DFT results

BaPt3O4 [Pm-3n]
functional: r2SCAN
E_form: -1.1 eV per atom

ZnInAlO4 [P2/m]
functional: r2SCAN
ρ_calc: 5.75 g cm⁻³
energy above the convex hull of competing phases: 46 meV/atom
cohesion energy: 4.97 eV per atom

aluminium nitride (AlN) [Pmn21]
functional: r2SCAN
magnetic moment per atom: 0.0 μB per atom

Li13Cr3Mn2Si10HF10 [P4/mmm]
functional: r2SCAN
shear modulus G: 82 GPa
Young's modulus of elasticity: 195 GPa

Na5Ca2N [R-3m]
functional: phonons alone in r2SCAN, at 300 K
electron λ_mfp (300 K, r2SCAN, any SOC correction applied): 34.1 nm
phonon-limited electrical resistivity at 300 K (r2SCAN, including any spin-orbit correction): 5.15 μΩ cm

Ti2V5C4N3 [R-3m]
functional: PBEsol
electrical resistivity due to phonon scattering at 300 K along the least resistive direction: 53.00 μΩ cm
resistivity anisotropy ρ_max/ρ_min: 3.30
ρph(77 K) from Ziman's resistivity formula: 3.80 μΩ cm
phonon-limited TCR at 300 K: 0.478 % per K
Drude scattering time τ at 300 K: 15.0 fs
ħω_p (PBEsol): 2.18 eV

dolomite calcium magnesium dicarbonate [R-3]
functional: r2SCAN
lattice thermal conductivity κa at 300 K from r2SCAN BTE calculations: 7.64 W/m-K
BTE-calculated b-direction phonon thermal conductivity κph at 300 K in r2SCAN: 7.64 W/m-K
lattice thermal conductivity along the c axis at 300 K (BTE, r2SCAN): 6.27 W/m-K
κ-weighted median phonon MFP (r2SCAN, BTE, 300 K): 18.3 nm
isotopically pure average lattice thermal conductivity at 300 K (r2SCAN, BTE): 7.23 W/m-K
four-phonon scattering fraction for heat-carrying modes at 300 K from the Boltzmann transport equation with r2SCAN: 14.0 %
experiment: thermal conductivity = 4.7 W/(m K) (dolomite, single crystal, in the basal plane, 298 K), thermal conductivity = 4.3 W/(m K) (dolomite, single crystal, along c, 298 K)

(10-13) Ti2SiC MAX phase surface
functional: r2SCAN
work function Φ: 4.2 eV

In4Se5 [C2], temperature: 600, carriers: electrons, doping: 19
functional: r2SCAN's bands with HSE06's correction to the gap (with spin-orbit coupling)
bandgap calculated with spin–orbit coupling (SOC): 1.01 eV

Ta2V4O9 [P321]
functional: r2SCAN+U with independent particles and r2SCAN+U's gap, at long wavelengths
zero-frequency birefringence at the independent-particle level: 0.047
n(0) (IPA): 2.69

Cs4RbTl3Ni8Cr12O48 [R3], temperature: 300
functional: r2SCAN+U
4-phonon to total scattering rate ratio τ_4ph⁻¹/τ_tot⁻¹ for heat-carrying modes (phonon BTE, r2SCAN+U, 300 K): 27.9 %
thermal-conductivity-weighted median phonon mean free path Λ50 at 300 K (Boltzmann transport, r2SCAN with Hubbard U): 2.5 nm

BeBON [P-6m2]
functional: r2SCAN+rVV10
magnetic moment per atom: 0.0 μB per atom

CoGeTe [P21/c]
functional: r2SCAN+rVV10
E_form: -0.2 eV per atom

ScReC2 [P63/mmc]
functional: r2SCAN
shear modulus G: 197 GPa
Young's modulus of elasticity: 482 GPa

InAl2F9 [P321]
functional: r2SCAN
bulk elastic modulus: 27 GPa

trifluoramine (NF3) [Fd-3], element: F
functional: the Bethe-Salpeter equation for an X-ray absorption spectrum (on r2SCAN's bands)
σ_abs at the first F K-edge XAS peak (BSE): 4.82 Mb

WNiB [Pnma]
functional: r2SCAN, with independent particles
film extinction coefficient at 365 nm: 2.92
Re(ñ) of the film at 365 nm: 3.08

HfZr5N8 [R-3m]
functional: r2SCAN
E_form: -1.8 eV per atom

Ra4SnBi [P4/mmm]
functional: r2SCAN
calculated bandgap energy: 0.0 eV

In4S3 [C2/m]
functional: r2SCAN
energy above the convex hull of competing phases: 44 meV/atom

SrCoSi3 [I4mm]
functional: r2SCAN
bulk elastic modulus: 103 GPa

(11-2) V3B8 surface [C2/m]
functional: PBEsol
work function Φ: 4.9 eV

Ba4Al6O13 [C2]
functional: r2SCAN
magnetic moment per atom: 0.0 μB per atom

SrMn2O3 [Immm]
functional: r2SCAN+U
bulk elastic modulus: 117 GPa